## MgZnSe2 [P-4m2], P on Zn's site, an ordered alloy
r2SCAN+rVV10 with HSE06 band edges results
remark: a charge may not be stable; an unsure finite-size correction; the host's gap may be too narrow
transition level above valence band (+3/+2): 0.27 eV
transition level below conduction band (+3/+2): 2.67 eV

## BiSbTe3 [P2/m], Ga on Sb's site, an ordered alloy
HSE06 results
remark: an unsure finite-size correction; a charge may not be stable; a lower state may be missing; spin-orbit coupling matters here, and is left out; this method missed its lab check
transition level above valence band (0/-2): 0.43 eV
transition level below conduction band (0/-2): 0.20 eV

## Si, platinum interstitial, M$_{tot}$ = 1 μ_B at q = +1, M$_{tot}$ = 0 μ_B at q = 0
r2SCAN results
remark: one charge would lose its carrier to a band; depends on the cell's size; this method missed its lab check
transition level above valence band (+1/0): -0.07 eV
transition level below conduction band (+1/0): 0.85 eV

## ferroelectric LiTaO3 [R3c], Pt on Li's site
r2SCAN with HSE06 band edges results
remark: spin-orbit coupling matters here, and is left out; less sure for a partly filled d or f shell; an unsure finite-size correction; the carriers may be the host's own; a charge may not be stable; the host's gap is unsure
transition level above valence band (+6/+5): 0.44 eV
transition level below conduction band (+6/+5): 5.00 eV
transition level above valence band (+5/+4): 0.60 eV
transition level below conduction band (+5/+4): 4.84 eV
transition level above valence band (+4/+3): 0.82 eV
transition level below conduction band (+4/+3): 4.62 eV